Calculated properties

r2SCAN+rVV10 run on SrCaNiGa (R3m) finished: E_exfol = 45.2 meV Å⁻², energy of exfoliation = 170 meV/atom, monolayer density of states at the Fermi level = 0.94 per eV per atom, vacuum potential jump across the isolated layer = 0.25 eV, net moment μ_net of the free-standing layer = 0.36 μB per formula unit
DFT-r2SCAN run on NiGe0.25Si0.75 (Pnma), random-alloy phase finished: ⟨dNN(Ni–Si)⟩ = 2.34 Å, ⟨dNN(Ni–Ge)⟩ = 2.39 Å, average Si–Si nearest-neighbor distance = 2.67 Å, ⟨dNN(Si–Ge)⟩ = 2.72 Å, average Ge–Ge nearest-neighbor distance = 2.73 Å
DFT-r2SCAN run on (010)-oriented monoclinic NaUP3O11 surface (P21/c), NaO-terminated, with 2 O beneath finished: surface formation energy = 0.36 J/m2
r2SCAN with HSE06 band edges run on triclinic Lu4Hf3O12 (P-1), niobium replacing hafnium (Nb_Hf), 1a position with (x, y, z) = (0, 0, 0) (remark: further charges may be stable) finished: number of unpaired electrons per defect of charge +1 = 0.00, number of unpaired electrons per defect of charge 0 = 1, number of unpaired electrons per defect of charge -1 = 2